Simulation summary

At the r2SCAN meta-GGA level, rhombohedral In₆WO₁₂ [R3̄, No. 148] (remark: doubtful: it includes the strain energy of another functional's geometry) shows a formation energy of -1.96 eV atom⁻¹.
At the DFT (PBEsol) level, a monoclinic Al₄PAs₂Sb(0 1 0) slab [Cm, No. 8] (10.2 Å film) shows a surface energy per unit area of 0.74 J m-2.